Calculated properties

beta-Si3N4 (P6_3/m)
functional: DFT-PBEsol
distance between Si and its 4 nearest N neighbours: 1.74 angstrom
stretching force constant between silicon and each of its 4 nearest nitrogen atoms: 15.6 eV/Å²

gas-phase addition reaction of MoO2F2 with H2 giving MoH(O)(OH)F2
functional: ωB97X-D3(BJ)
Mo partial charge in the first reactant (Hirshfeld scheme): 1.10 e
second-reactant H-H bond length for the bond that reacts: 0.76 angstrom
Mayer bond order for the H-H bond of the second reactant that undergoes reaction: 1.00

reaction H2O + Zr(OH)3(OZr(OH)3) → 2 Zr(OH)4 in aqueous solution, 1 M undissociated species in pure water, implicit solvent only
functional: PBE0-D3(BJ)/SMD//B3LYP-D4
remark: checked against only a few measurements
free-energy change ΔG from reactants to products at 25 °C: 7.0 kJ mol⁻¹

glassy Ga2O3, O atom (bonded to 3 Ga; 3.45 Å from the defect) at an O vacancy (charge +2; the missing O was bonded to 3 Ga; nearest metals Ga at 2.4 Å, Ga at 2.5 Å, Ga at 2.6 Å, Ga at 3.5 Å and Ga at 3.5 Å)
functional: LAK on r2SCAN geometries
remark: such values missed their lab check; a learned potential made the glass; includes a lasting rearrangement of the glass
¹⁷O C_Q: 5.21 MHz

C on O's site in a stack of amorphous SiO2 between Mo(110) electrodes with 1.8 more O per nm², 1.4 Å from the electrode's outer plane at interface 1, at a site bonded to 2 Mo + 1 Si, 8.9×10¹³ per cm²
functional: DFT-HSE06
remark: one site in one model; includes a wider rearrangement of the stack; only its sign was checked against measurements
change in n-type Schottky barrier height, ΔSBH_n (positive with rising EWF): 0.10 eV

interstitial F at the Σ11 (113)[1-10] symmetric tilt grain boundary in fluorite CoSi2, solute concentration per unit boundary area: 1.07 nm⁻²
functional: DFT-r2SCAN
remark: not checked against measurements
segregation energy relative to the equivalent site in bulk CoSi2 (negative if bound), most stable site: -2.79 eV

H at the Σ19 (116)[1-10] symmetric tilt grain boundary in bcc Mo, interstitial, 1.63 solute atoms per nm²
functional: r2SCAN + Landauer transport
remark: this method missed its lab check on pure metals' clean boundaries; may not be converged
ΔRA relative to the clean boundary: -0.016 fΩ m²
specific resistance (resistance × area): 0.835 fΩ m²
average electron reflection coefficient: 50.8 %
Landauer G/A: 0.6078 ×10¹⁵ S/m²

gas-phase dissociative ionization e⁻ + MoCl(OMe) → Mo(OMe) + Cl⁺ + 2 e⁻
functional: B2GP-PLYP-D3(BJ)//ωB97X-D3(BJ)
remark: not checked against measurements
thermochemical onset at 0 K: 17.25 eV